Simulation summary

## AlBP2 [Pmn21], (100) surface, 15.5 Å film
r²SCAN+D3(BJ) results
surface energy: 0.73 J/m²